r²SCAN run on rhombohedral BaRh12B6 (R-3m, no. 166) finished: magnetic moment = 0.00 μB/atom
r²SCAN run on orthorhombic Li2B2S5 (Cmcm, no. 63) finished: density = 1.82 g/cm³, energy above competing phases = 5 meV/atom, cohesive energy = 4.18 eV/atom
r²SCAN run on monoclinic Zr2Nb2C3(101) surface (C2/m, no. 12) finished: surface energy = 2.14 J/m2
a model fitted to full electron-phonon transport (PBEsol, on bands fitted to HSE06's) run on chalcopyrite cadmium tin phosphide, carriers: electrons finished: best power factor with electrons, as a mean over directions, by a model fitted to full matrix elements = 19 μW/(cm K²)
HSE run on monoclinic NaAl3Si3O11 (P2_1/c, no. 14) finished: calculated least direct gap = 5.24 eV
r²SCAN run on Ag3PS4 (Pmn21) finished: density = 4.66 g/cm³, energy above competing phases = -21 meV/atom, cohesive energy = 3.24 eV/atom
r²SCAN+U run on Mg3MnO4 (Cmmm) finished: bulk modulus = 165 GPa
HSE run on monoclinic nickel chromate (NiCrO4) (P2/c, no. 13) finished: calculated band gap = 1.77 eV
PBEsol+DMFT at 600 K with a fixed double counting, paramagnetic run on orthorhombic Mn2Fe3Ga3 (Pmmm, no. 47) finished: paramagnet's gap by DMFT = 0.0 eV, largest instantaneous local moment along one axis by DMFT = 3.16 μB, paramagnet's largest lasting local moment along one axis by DMFT = 2.81 μB
r²SCAN run on trigonal BaCaMgP2 (P3m1, no. 156) finished: volume = 28.1 Å³/atom
r²SCAN run on NbFeB2 (Pnma) finished: largest atomic moment = 2.16 μB, magnetisation = 0.00 T, size of the spin polarisation at Fermi level = 0.00 %, lead of parallel spins over the best other order = -103 meV per magnetic atom
r²SCAN run on orthorhombic Ti3C2N (Immm, no. 71) finished: formation energy = -1.34 eV/atom
r²SCAN+U run on monoclinic NaCu(SO4)F (C2/c, no. 15) finished: largest atomic moment = 0.77 μB, magnetisation = 0.00 T, lead of parallel spins over the best other order = -16 meV per magnetic atom
diffusion Monte Carlo on cohesion (with LDA's fixed nodes) run on monoclinic Sr3(SeO3)2Cl2 (C2, no. 5) finished: cohesive energy by diffusion Monte Carlo = 4.53 eV per atom
HSE run on rorisite (calcium chloride fluoride) finished: calculated least direct gap = 7.29 eV
r²SCAN+U run on hexagonal Sn5W8O22 (P6_3/m, no. 176) finished: bulk modulus = 74 GPa